Computed values

Within DFT (r2SCAN), the neutral point defect Inᵢ in Sr₉In₃O₂ (No. 164) (28 atoms per supercell) is found to have an average DOS within approximately ±0.4 eV of the Fermi level of 0.794 states/eV per atom.